DFT results

## amorphous In-Zn-O with In:Zn = 2:1, 96 O atoms, quenched, defect-free, sample ID 6
LAK on r²SCAN geometries results
remark: such values missed their lab check; a learned potential made the glass
average magnitude of the ¹⁷O quadrupole coupling constant C_Q over all O atoms: 2.75 MHz
site-averaged magnitude of the ¹⁷O NMR quadrupolar coupling C_Q (20 sites with 3 metal atoms in the first coordination shell): 4.15 MHz
site-averaged magnitude of the ¹⁷O NMR quadrupolar coupling C_Q (75 sites with 4 metal atoms in the first coordination shell): 2.39 MHz

## amorphous InGaZnO_x (In/Ga/Zn molar ratio 2/1/3), 90 O atoms, quenched, defect-free, sample ID 3
LAK on r²SCAN geometries results
remark: such values missed their lab check; a learned potential made the glass
average magnitude of the ¹⁷O quadrupole coupling constant C_Q over all O atoms: 2.95 MHz
site-averaged magnitude of the ¹⁷O NMR quadrupolar coupling C_Q (32 sites with 3 metal atoms in the first coordination shell): 4.15 MHz
site-averaged magnitude of the ¹⁷O NMR quadrupolar coupling C_Q (57 sites with 4 metal atoms in the first coordination shell): 2.29 MHz

## amorphous Ga-Zn oxide (Ga:Zn = 5:1), 102 O atoms, defect-free, quenched sample 6
r²SCAN with semicore states results
remark: such values missed their lab check; a learned potential made the glass
average magnitude of the ¹⁷O quadrupole coupling constant C_Q over all O atoms: 5.15 MHz
site-averaged magnitude of the ¹⁷O NMR quadrupolar coupling C_Q (93 sites with 3 metal atoms in the first coordination shell): 5.29 MHz
site-averaged magnitude of the ¹⁷O NMR quadrupolar coupling C_Q (8 sites with 4 metal atoms in the first coordination shell): 3.32 MHz

## amorphous InGaZnO_x (In/Ga/Zn molar ratio 5/1/6), 90 O atoms, quenched, defect-free, sample ID 6
LAK on r²SCAN geometries results
remark: such values missed their lab check; a learned potential made the glass
average magnitude of the ¹⁷O quadrupole coupling constant C_Q over all O atoms: 2.73 MHz
site-averaged magnitude of the ¹⁷O NMR quadrupolar coupling C_Q (24 sites with 3 metal atoms in the first coordination shell): 3.76 MHz
site-averaged magnitude of the ¹⁷O NMR quadrupolar coupling C_Q (65 sites with 4 metal atoms in the first coordination shell): 2.35 MHz